| formula | system | functional | remark | result |
|---|---|---|---|---|
| amorphous SiO₂ bearing 4.1 fluorine atoms per square nanometer | C atom (bonded to 3 H and N; one of 4 alike) of intact adsorbed Mo(NtBu)2(NMe2)2, adsorption density 0.69 nm⁻² | HSE06 ΔSCF on r²SCAN+rVV10 geometries | not checked against measurements; one small patch, and a learned potential made the glass; the surface is metastable, as it has a lower form | core-level C 1s binding-energy shift (relative to C bonded to 3 H and N in gaseous Mo(NtBu)2(NMe2)2) 0.52 eV |
| hydroxylated monoclinic HfO₂ (-111) facet with 2.3 terminal OH and 2.3 μ-OH groups per nm² | C atom (in C10H24N3W; bonded to 3 H and N; one of 2 alike) of the adsorbed product of the step O-H* + W(NtBu)2(NMe2)2 → O-W(NtBu)2(NMe2)* + HNMe2, adsorption density 0.76 nm⁻² | PBEsol ΔSCF on r²SCAN+rVV10 geometries | not checked against measurements; the product may have lower forms | core-level C 1s binding-energy shift (relative to C bonded to 3 H and N in gaseous W(NtBu)2(NMe2)2) -0.90 eV |